compound	symmetry	theory	remark	formation energy from the elements [eV atom⁻¹]
Cs2CaClI3	Immm	AM05	doubtful: it includes the strain energy of another functional's geometry	-1.80
KMgCuSe2	P2/c	r2SCAN+SOC	-	-1.07
hexagonal Sc$_{2}$MoB$_{6}$	P6/mmm, No. 191	DFT (LDA)	-	-0.89
ZrNi2Cu3	P6/mmm	DFT-r2SCAN	-	-0.18
WRhCu2	P4/mmm	DFT-PBEsol	-	0.31
orthorhombic Nb$_{3}$C	Cmcm, No. 63	DFT-HSE06	-	-0.22
trigonal H$_{2}$AsPZrO$_{6}$	P3m1, No. 156	DFT (LDA)	-	-2.06
trigonal Ge$_{2}$Sn$_{3}$S$_{4}$Se$_{6}$	P3m1, No. 156	rVV10	-	-0.26
W3Fe5	P4/mmm	optB88-vdW	-	0.07
monoclinic MoPt$_{2}$Ni$_{2}$	C2/m, No. 12	SevenNet-0 (machine-learned potential)	doubtful: it relaxed to a cell whose proportions differ from the given one's by over 8%	-0.29
tetragonal ZrTiPd	P4/nmm, No. 129	r2SCAN+SOC	-	-0.46
monoclinic Mg$_{3}$Pd$_{6}$AgAu$_{2}$	C2/m, No. 12	DFT-PBEsol	-	-0.50
Ga5AlP6	P31m	DFT-HSE06	doubtful: it includes the strain energy of another functional's geometry	-0.55
Nb2Ru3Al	Cmmm	DFT-PBEsol	-	-0.44
Rb4IBr3F4	Amm2	DFT-PBEsol	-	-1.89
monoclinic ordered Rb$_{0.75}$K$_{0.25}$I$_{2}$	Cm, No. 8	DFT-PBEsol	-	-1.21
tetragonal LaZr$_{3}$	P4/mmm, No. 123	PET-OMat-S (machine-learned potential)	-	0.12
trigonal Mo$_{2}$Ge	P$\bar{3}$1m, No. 162	PET-MAD-S 1.6 (machine-learned potential)	-	0.44
Mg2CoZnCu2	C2/m	DFT-PBEsol	-	-0.10
rhombohedral V$_{2}$In$_{2}$N	R$\bar{3}$m, No. 166	DFT-r2SCAN	-	-0.53
rhombohedral Cd$_{2}$HgBe$_{2}$S$_{5}$	R3m, No. 160	DFT-PBEsol	-	-0.60
orthorhombic WAu$_{5}$	Cmmm, No. 65	r2SCAN+SOC	-	0.39
rhombohedral Pd$_{4}$AgAu$_{3}$	R$\bar{3}$m, No. 166	SevenNet-l3i5 (machine-learned potential)	-	-0.08
orthorhombic Ti$_{2}$WAl$_{5}$	Pmmm, No. 47	MS-PBEl	-	-0.30